compound; case; method; remark; length of the F-Hf bond to the substrate [angstrom]; height above the topmost non-hydrogen atom of the adsorbate-free surface [angstrom]
HfO2(001) (monoclinic, clean surface); F atom (bonded to Hf of the surface) of reacted MoF6 (split into F4Mo (on Hf and O) and 2 × F (on Hf)), at a coverage of 0.95/nm²; r2SCAN+rVV10; "the surface is metastable, as it has a lower form; other products may be lower"; 1.93; 1.1